formula & symmetry & case & theory & remark & result \\
\hline
O adatom on freestanding monolayer 1T-HfSe2 & - & - & HSE06 & - & favored charge state with the Fermi energy at the gap centre 0.00 e; one and only stable charge state 0.00 e \\
CaCu5-type LaCu5 & - & (10-10) single crystal, transport along [0001], fully diffuse surface scattering (p = 0) & r2SCAN + a Boltzmann size-effect model & not checked against measurements; its bulk resistivity comes from a calculation that missed its lab check; the phonons aren't converged & thin-film resistivity at 295 K and 5 nm thickness 18.5 micro-ohm cm; thin-film resistivity at 295 K and 10 nm thickness 16.6 micro-ohm cm; thin-film resistivity at 295 K and 20 nm thickness 15.6 micro-ohm cm \\
cubic copper & Fm-3m, cubic & interstitial O paired with Al substituting for Cu, supercell of 108 sites, d_pair = 1.73 Å, no host neighbors in common, CN(O–Cu) = 3 & r2SCAN & not checked against measurements & Eb (positive if bound) 0.433 eV \\
4H-SiC & P63mc & As on Si's site next to a vacancy of C, on the hexagonal site of C and the hexagonal site of Si, net spin 1 μB at charge +2 and 0 μB at charge +1 & DD-r2SCAN & such values missed their lab check & vertical emission energy for radiative capture of an electron by the defect in charge state +2 2.01 eV; vertical photoionisation energy for electron release from charge state +1 2.91 eV; vertical PL energy, valence band hole captured by the defect at q = +1 0.60 eV; optical ionization energy (vertical) for hole detrapping from charge +2 1.50 eV \\
the gas-phase reaction [MoOF4]2 → 2 MoOF4 & - & - & ωB97M(2)//PBE0-D3(BJ) & not checked against measurements & ΔH_298K of dissociation 65.8 kJ mol⁻¹ \\
gallium zinc oxide (amorphous, 1 Ga per 2 Zn) & - & Zn atom (bonded to 3 O; to 4 O without the defect; 2.36 Å from the defect) at an O vacancy (charge +2; the missing O was bonded to 1 Ga and 3 Zn; nearest metals Ga at 2.1 Å, Zn at 2.2 Å, Zn at 2.4 Å, Zn at 3.1 Å and Zn at 3.1 Å) & HSE06 on r2SCAN geometries & such values missed their lab check; a learned potential made the glass & ⁶⁷Zn NMR quadrupolar coupling parameter C_Q 53.6 MHz \\
amorphous SiO2 surface bearing 4.1 OH groups per nm² & - & reaction [C2F3O2]* + MoCl5 → Cl* + [C2F3O2]MoCl4 at a full inhibitor layer of CF3COOH (bound by CF3COOH + OH* → C2O2F3* + H2O; 3.4 per nm²), less one molecule per cell,, 1.45 nm² periodic slab model & r2SCAN+rVV10 & one patch of a glass that a learned potential made; the slab has a lower form & d(Mo–O) of the reacting pair at the TS 2.20 Å; d(Cl–Si) of the reacting pair at the TS 2.23 Å; d(Mo–Cl) of the reacting pair at the TS 2.50 Å; d(O–Si) of the reacting pair at the TS 2.47 Å \\
the aqueous oxidation of the Si-Si bond of SiF2-Si on an edge of a ten-atom cage cut from silicon and capped with H, as on a (100) face (a cluster model of silicon) by H2O2 & - & 3 further explicit waters, etchant at 1 mol/L, multistep oxidation & ωB97M-V/SMD//B3LYP-D4 & this method missed its lab check & relative electronic energy of the pre-reactive complex (separated reactants set to zero) -31.7 kJ mol⁻¹; electronic energy ΔE of transition state 1 (hydrogen transfer and Si–O bond formation) referenced to the free reactants -18.5 kJ mol⁻¹; electronic energy ΔE of the addition intermediate referenced to the free reactants -24.3 kJ mol⁻¹; electronic energy of the second transition state relative to the separated reactants (Si-O forms, Si-Si breaks, O-O breaks and H transfer) -1.0 kJ/mol; relative electronic energy of the product complex (separated reactants set to zero) -548.8 kJ mol⁻¹ \\
RuAl & Pm-3m & Al on Ru's site & RPBE + dilute-defect thermodynamics with r2SCAN vibrations & not checked against measurements; uses lower magnetic states in which it wasn't relaxed & log₁₀ of the thermal-equilibrium defect concentration per lattice site at 400 °C at exact stoichiometry -7.4; log₁₀ of the thermal-equilibrium defect concentration per lattice site at 400 °C for an 0.2 at.% Al excess -2.7; log₁₀ of the thermal-equilibrium defect concentration per lattice site at 400 °C for an 0.2 at.% Ru excess -12.0 \\
reaction H2O* + O* → 2 OH* on Si-terminated PtSi(011) (axes b < a < c) & - & - & RPBE//rev-vdW-DF2 & the surface itself rearranges & ETS − EIS, with the reactants adsorbed separately as the initial state 0.00 eV \\
aqueous NbO(OH)2-ONbO(OH)2 + H3PO4 reaction (Nb–O cleavage, Nb2O5 cluster model) & - & 3 extra explicit H2O, [etchant] = 1 M, incoming ligand coordinates to the metal first & ωB97M-V/C-PCM//B3LYP-D4 & this method missed its lab check; rough, as its top isn't a saddle; the metal has fewer neighbors than in many solids, so may react far more easily than its film; the metal may hold too few waters; ωB97M-V's barriers on metals are below measured ones; forms with a further bridge, which can be much lower, were left out & ΔG‡ at 25 °C (maximum rise in G from the reactants or any prior minimum) 55.9 kJ mol⁻¹; log10 of the reaction rate per bond in 1/s from the Eyring equation at 25 °C with 1 M etchant 3.0 \\
Pca2_1 Hf0.5Zr0.5O2 (011) slab in vacuum (6 cation layers) & - & adsorbate-free, polar along c, Hf and Zr ordered in alternate layers & HSE06 on r2SCAN+rVV10 geometries & not checked against measurements; includes the effect of the field from its faces' net charge; it may have no barrier to the lower form; only metastable & slab energy in excess of the bulk crystal divided by the total area of both surfaces 1.724 J/m^2; energy difference E − Em (m: bulk monoclinic P21/c phase) 738.7 meV per cation \\
MoSi2 & I4/mmm & Ti migration by the vacancy mechanism, on Mo's site, paired with a vacancy of Mo & r2SCAN & this method missed its lab check; may not be converged with the cell's size; a structure wasn't relaxed in its final electronic state; an upper bound & extrinsic diffusion activation energy (fixed vacancy concentration) 6.15 eV \\
the gas-phase reaction Al(iPr)3 + NH3 → Al(iPr)2(NH2) + C3H8 & - & - & CCSD(T)//PBE0-D3(BJ) & not checked against measurements & ΔrH(298 K) -121.1 kJ mol⁻¹ \\
gaseous LaCl3(C2H4)⁻ & - & doublet, anion of: trichloro(ethylene)lanthanum & ωB97X-D3(BJ) & - & zero-point energy 1.436 eV \\
amorphous-phase AlN & - & one Ne atom, bottleneck site of one supercell, within a ring formed by 4 Al and 4 N atoms, centred 1.85 Å from the closest atom of the undistorted network, shortest contact Ne···Al = 1.99 Å & r2SCAN+rVV10 & not checked against measurements; a learned potential made the glass; bonds of the glass change & energy barrier for permeation from the gas phase to the highest saddle point on the most favourable path through the glass 4.02 eV; change in the permeation barrier due to zero-point motion 0.06 eV \\
C & Fd-3m & in uniaxial strain normal to (100), lateral lattice held & r2SCAN & - & tensile Cauchy stress σ at a strain of 18% 156.2 GPa; tensile Cauchy stress σ at a strain of 21% 174.3 GPa; tensile Cauchy stress σ at a strain of 24% 190.4 GPa; tensile Cauchy stress σ at a strain of 27% 204.5 GPa; tensile Cauchy stress σ at a strain of 30% 216.7 GPa \\
Si-O scission by HF(aq) + H3O⁺(aq) in Si(OH)3-OZr(OH)3 (Zr silicate cluster) & - & 3 additional explicit water molecules, 1 M preassociated etchant, associative pathway & r2SCAN-D4/SMD//B3LYP-D4 & this method missed its lab check; the change with temperature is unreliable; the metal has fewer neighbors than in many solids, so may react far more easily than its film; the metal may hold too few waters; forms with a further bridge, which can be much lower, were left out & log10(k_Eyring/s⁻¹) per bond at 80 °C with 1 mol/L pre-associated etchant 6.2 \\
gas-phase electron-impact dissociative ionization e + GeI2 → GeI⁺ + I + 2e & - & - & r2SCAN-D4//ωB97X-D3(BJ) & not checked against measurements & thermochemical threshold at 0 K 10.03 eV \\
zinc oxide & - & substitutional yttrium impurity at the zinc site, atoms exchanged with reservoirs of the pure elements & r2SCAN with HSE06 band edges & not checked against measurements & defect formation energy at mid-gap -4.96 eV; preferred defect charge q with the electron chemical potential at mid-gap 1 e \\
OsAl & Pm-3m & 0.2 at.% excess Os & PBEsol + transition-state theory with r2SCAN vibrations & the same calculation in r2SCAN missed its lab check on diffusion in compounds; a lower path may exist & Ea of the net-transport (non-tracer) diffusivity of Os at 300 °C 3.76 eV; lg D of Os at 100 °C, mass-transport diffusivity rather than tracer diffusivity, D in cm² s⁻¹ -57.8; lg D of Os at 300 °C, mass-transport diffusivity rather than tracer diffusivity, D in cm² s⁻¹ -40.1; lg D of Os at 400 °C, mass-transport diffusivity rather than tracer diffusivity, D in cm² s⁻¹ -35.2 \\
gas-phase reaction Ti(NMe2)3(NEt2) → Ti(NMe2)3 + NEt2 & - & - & ωB97M-V//PBE0-D3(BJ) & not checked against measurements; unsure, as CCSD(T) disagrees & bond dissociation energy at 298 K (as an enthalpy) 312.2 kJ mol⁻¹; reaction free energy at 298 K and 1 bar 256 kJ mol⁻¹; reaction free energy at 500 K and 1 bar 217 kJ mol⁻¹; reaction free energy at 700 K and 1 bar 177 kJ mol⁻¹ \\
CoSi2(111) without adsorbates, its outer trilayer consisting of one Co plane between two Si planes & - & surface Si atom (bonded to 3 Co and 3 Si, and to O and C of the adsorbate; 0.2 Å below the adsorbate-free surface's top heavy atom) beside reacted Co2(CO)8 (split into 2 × C4CoO4 (on Co and Si)), θ = 0.91 nm⁻² & r2SCAN+rVV10 & other products may be lower & smallest bonded Si–Co distance 2.21 Å; longest Si–Co bond length 2.33 Å; lower end of the Si–Si bond-length range 2.50 Å; maximum bond distance r_max(Si–Si) 2.55 Å; Si–O(ads) bond length 1.80 Å; Si–C(ads) bond length 2.12 Å \\
aluminum arsenide & - & substitutional tantalum impurity at the aluminum site, defect conc. 1E20/cm³, zero charge, 2 unpaired e⁻ & r2SCAN + T-matrix and Boltzmann transport & this method missed its lab check; leaves out scattering by the defect's spin or reorientation & average defect scattering rate of 0.5 THz phonons from the force-constant difference alone 0.012 ns⁻¹; average defect scattering rate of 1 THz phonons from the force-constant difference alone 0.22 ns⁻¹; average defect scattering rate of 1.5 THz phonons from the force-constant difference alone 1.4 ns⁻¹; average defect scattering rate of 2 THz phonons from the force-constant difference alone 6.5 ns⁻¹; average defect scattering rate of 3 THz phonons from the force-constant difference alone 40 ns⁻¹; average defect scattering rate of 4 THz phonons from the force-constant difference alone 25 ns⁻¹ \\